Calculated properties

Ba4Hg2AsP3 in P1, P1 order with 44% unlike pairs by r2SCAN meta-GGA => average volume per atom 32 Å³/atom
TaIrCuAl5 in P3m1 by DFT (PBEsol) => average volume per atom 16 Å³/atom
spinel cobalt ferrite in Fd-3m, at 1.5 GPa by r2SCAN meta-GGA => average volume per atom 11 Å³/atom
Co3RuNi4Si4 in P-1, -1% biaxial strain parallel to (100) by MACE-MPA-0 (machine-learned potential) => average volume per atom 11 Å³/atom
SrOsF6 in R-3 by SevenNet-l3i5 (machine-learned potential) => average volume per atom 13 Å³/atom
CoPtNiSi3 in Pmm2, -0.5% biaxial strain parallel to (100) by DFT (PBEsol) => average volume per atom 13 Å³/atom
Li4YSc3Te8 in C2/m by DFT (PBEsol) => average volume per atom 25 Å³/atom
CoNi2In4 in R-3m by MACE-MPA-0 (machine-learned potential) => average volume per atom 19 Å³/atom